DFT results

elpasolite Cs₂NaLaF₆ by r2SCAN shifted to the HSE06 gap → static index of refraction (electronic only) 1.50, high-frequency relative permittivity 2.26, n at 589 nm 1.51, V-number 83, direct absorption onset at α = 1 μm⁻¹ 9.17 eV, calculated energy difference ΔE (absorption onset minus band gap) 0.39 eV
TlMnFeCl₆ [P312, trigonal] by r2SCAN+U+rVV10 shifted to the HSE06 gap → static index of refraction (electronic only) 1.96, high-frequency relative permittivity 3.84, n at 589 nm 2.23, long-wavelength Δn 0.000, birefringence (λ = 589 nm) 0.035, direct absorption onset at α = 1 μm⁻¹ 2.10 eV
Na2Cd(SO4)2·2H2O [P21/c] by r2SCAN shifted to the HSE06 gap → static index of refraction (electronic only) 1.57, high-frequency relative permittivity 2.48, n at 589 nm 1.58, long-wavelength Δn 0.030, birefringence (λ = 589 nm) 0.030, V-number 77
GeAs₂O₄ [P2₁/c, monoclinic] by r2SCAN shifted to the HSE06 gap → static index of refraction (electronic only) 1.99, high-frequency relative permittivity 3.97, n at 589 nm 2.05, long-wavelength Δn 0.064, birefringence (λ = 589 nm) 0.073, V-number 24
cotunnite-type strontium hydride [Pnma, orthorhombic] by r2SCAN shifted to the HSE06 gap → static index of refraction (electronic only) 1.89, high-frequency relative permittivity 3.56, n at 589 nm 1.95, long-wavelength Δn 0.031, birefringence (λ = 589 nm) 0.041, V-number 21
rubidium tetrabromozincate [P2₁/c, monoclinic] by r2SCAN+rVV10 shifted to the HSE06 gap → static index of refraction (electronic only) 1.72, high-frequency relative permittivity 2.96, n at 589 nm 1.75, long-wavelength Δn 0.016, birefringence (λ = 589 nm) 0.017, V-number 35
KNaPb2Br6 [R3] by r2SCAN+rVV10 shifted to the HSE06 gap → static index of refraction (electronic only) 2.00, high-frequency relative permittivity 4.00, n at 589 nm 2.10, long-wavelength Δn 0.010, birefringence (λ = 589 nm) 0.010, V-number 13
Rb₂SiCl₅F [I4mm, tetragonal] by r2SCAN+rVV10 shifted to the HSE06 gap → static index of refraction (electronic only) 1.66, high-frequency relative permittivity 2.77, n at 589 nm 1.68, long-wavelength Δn 0.026, birefringence (λ = 589 nm) 0.027, V-number 53
K₂Be₂O₃ [P2₁/c, monoclinic] by r2SCAN shifted to the HSE06 gap → static index of refraction (electronic only) 1.61, high-frequency relative permittivity 2.60, n at 589 nm 1.63, long-wavelength Δn 0.020, birefringence (λ = 589 nm) 0.021, V-number 55
Rb₂VCl₄F [P4/mmm, tetragonal] by r2SCAN+U+rVV10 shifted to the HSE06 gap → static index of refraction (electronic only) 1.63, high-frequency relative permittivity 2.67, n at 589 nm 1.66, long-wavelength Δn 0.091, birefringence (λ = 589 nm) 0.102, V-number 36
La4Co3FeO12 [P-1] by r2SCAN+U shifted to the HSE06 gap → static index of refraction (electronic only) 2.39, high-frequency relative permittivity 5.73, n at 589 nm 2.54, long-wavelength Δn 0.102, birefringence (λ = 589 nm) 0.138, direct absorption onset at α = 1 μm⁻¹ 2.80 eV
TiV₂O₄ [Fd-3m, cubic] by r2SCAN+U shifted to the HSE06 gap → static index of refraction (electronic only) 2.48, high-frequency relative permittivity 6.14, n at 589 nm 2.99, direct absorption onset at α = 1 μm⁻¹ 2.18 eV, calculated energy difference ΔE (absorption onset minus band gap) 0.11 eV, direct absorption onset at α = 10 μm⁻¹ 2.37 eV
K₄Np₃PuS₈ [R-3m, rhombohedral] by r2SCAN+rVV10 shifted to the HSE06 gap → static index of refraction (electronic only) 2.45, high-frequency relative permittivity 6.00, n at 589 nm 2.41, long-wavelength Δn 0.505, birefringence (λ = 589 nm) 0.341, direct absorption onset at α = 1 μm⁻¹ 1.44 eV
Ba₂YFeO₅ [P2₁/c, monoclinic] by r2SCAN+U shifted to the HSE06 gap → static index of refraction (electronic only) 1.93, high-frequency relative permittivity 3.73, n at 589 nm 1.97, long-wavelength Δn 0.028, birefringence (λ = 589 nm) 0.032, V-number 31
BaAgNbS₄ [P2₁/m, monoclinic] by r2SCAN+rVV10 shifted to the HSE06 gap → static index of refraction (electronic only) 2.51, high-frequency relative permittivity 6.31, n at 589 nm 2.75, long-wavelength Δn 0.152, birefringence (λ = 589 nm) 0.208, V-number 6.4
RbMgRuCl₆ [P312, trigonal] by r2SCAN+rVV10 shifted to the HSE06 gap → static index of refraction (electronic only) 1.76, high-frequency relative permittivity 3.11, n at 589 nm 1.84, long-wavelength Δn 0.037, birefringence (λ = 589 nm) 0.092, direct absorption onset at α = 1 μm⁻¹ 2.20 eV
CsBaF₃ [C2/c, monoclinic] by r2SCAN shifted to the HSE06 gap → static index of refraction (electronic only) 1.48, high-frequency relative permittivity 2.19, n at 589 nm 1.49, long-wavelength Δn 0.003, birefringence (λ = 589 nm) 0.003, V-number 80
BaCaSn [P4/nmm] by r2SCAN shifted to the HSE06 gap → static index of refraction (electronic only) 3.65, high-frequency relative permittivity 13.3, n at 589 nm 3.73, long-wavelength Δn 0.148, birefringence (λ = 589 nm) 0.428, direct absorption onset at α = 1 μm⁻¹ 0.67 eV
Cu₃Sn(PO₄)₄ [Pm, monoclinic] by r2SCAN shifted to the HSE06 gap → static index of refraction (electronic only) 2.30, high-frequency relative permittivity 5.28, n at 589 nm 2.23, long-wavelength Δn 0.756, birefringence (λ = 589 nm) 1.219, direct absorption onset at α = 1 μm⁻¹ 1.55 eV
Cu₂ZnSiTe₂S₂ [Fmm2, orthorhombic] by r2SCAN shifted to the HSE06 gap → static index of refraction (electronic only) 2.86, high-frequency relative permittivity 8.16, n at 589 nm 3.14, long-wavelength Δn 0.171, birefringence (λ = 589 nm) 0.500, direct absorption onset at α = 1 μm⁻¹ 1.47 eV
Li₂YAtO₆ [R-3, rhombohedral] by r2SCAN shifted to the HSE06 gap → static index of refraction (electronic only) 1.96, high-frequency relative permittivity 3.85, n at 589 nm 2.03, long-wavelength Δn 0.005, birefringence (λ = 589 nm) 0.003, V-number 17
RbBiTe₂ [R-3m, rhombohedral] by r2SCAN shifted to the HSE06 gap + SOC → static index of refraction (electronic only) 3.58, high-frequency relative permittivity 12.8, n at 589 nm 3.89, long-wavelength Δn 0.674, birefringence (λ = 589 nm) 0.133, direct absorption onset at α = 1 μm⁻¹ 1.05 eV
Rb₂NaCmF₆ [I4/m, tetragonal] by r2SCAN shifted to the HSE06 gap → static index of refraction (electronic only) 1.47, high-frequency relative permittivity 2.15, n at 589 nm 1.47, long-wavelength Δn 0.002, birefringence (λ = 589 nm) 0.002, V-number 86
Ho(OH)3 [P63/m] by r2SCAN shifted to the HSE06 gap → static index of refraction (electronic only) 1.74, high-frequency relative permittivity 3.01, n at 589 nm 1.75, long-wavelength Δn 0.020, birefringence (λ = 589 nm) 0.023, V-number 62
CaPdP₂O₇ [Imma, orthorhombic] by r2SCAN shifted to the HSE06 gap → static index of refraction (electronic only) 1.80, high-frequency relative permittivity 3.23, n at 589 nm 1.83, long-wavelength Δn 0.095, birefringence (λ = 589 nm) 0.109, direct absorption onset at α = 1 μm⁻¹ 4.65 eV
Na₃FeS₃ [P2₁/c, monoclinic] by r2SCAN shifted to the HSE06 gap → static index of refraction (electronic only) 2.08, high-frequency relative permittivity 4.34, n at 589 nm 2.24, long-wavelength Δn 0.061, birefringence (λ = 589 nm) 0.081, V-number 6.9
CsAgUTe₃ [Cmcm, orthorhombic] by r2SCAN+rVV10 shifted to the HSE06 gap → static index of refraction (electronic only) 2.63, high-frequency relative permittivity 6.94, n at 589 nm 2.67, long-wavelength Δn 0.353, birefringence (λ = 589 nm) 0.215, direct absorption onset at α = 1 μm⁻¹ 1.89 eV
C₉H₆N₂S [P-1, triclinic] by r2SCAN+rVV10 shifted to the HSE06 gap → static index of refraction (electronic only) 1.99, high-frequency relative permittivity 3.97, n at 589 nm 2.25, long-wavelength Δn 0.842, birefringence (λ = 589 nm) 1.342, direct absorption onset at α = 1 μm⁻¹ 2.62 eV
CsLi₂AcSb₂ [P-3m1, trigonal] by r2SCAN+rVV10 shifted to the HSE06 gap → static index of refraction (electronic only) 2.89, high-frequency relative permittivity 8.37, n at 589 nm 4.14, long-wavelength Δn 0.049, birefringence (λ = 589 nm) 0.907, direct absorption onset at α = 1 μm⁻¹ 1.75 eV
LaTeCl [Pnma] by r2SCAN+rVV10 shifted to the HSE06 gap → static index of refraction (electronic only) 2.69, high-frequency relative permittivity 7.24, n at 589 nm 3.01, long-wavelength Δn 0.117, birefringence (λ = 589 nm) 0.215, direct absorption onset at α = 1 μm⁻¹ 2.38 eV
Tl₂AgPu₃O₁₂ [C2/m, monoclinic] by r2SCAN shifted to the HSE06 gap → static index of refraction (electronic only) 2.41, high-frequency relative permittivity 5.80, n at 589 nm 2.73, long-wavelength Δn 0.144, birefringence (λ = 589 nm) 0.379, direct absorption onset at α = 1 μm⁻¹ 2.20 eV
Rb₄TlBr₅ [I4/m, tetragonal] by r2SCAN+rVV10 shifted to the HSE06 gap → static index of refraction (electronic only) 1.72, high-frequency relative permittivity 2.96, n at 589 nm 1.76, long-wavelength Δn 0.011, birefringence (λ = 589 nm) 0.017, V-number 25